[PET-OMAD-S (machine-learned potential)] GeSb₂S₄ [No. 119] (remark: without LO-TO splitting): ω_max(Γ) = 227 cm^-1
[DFT-PBEsol] Sc2MoO6 [I-42m] (remark: without LO-TO splitting): ω_max(Γ) = 951 cm^-1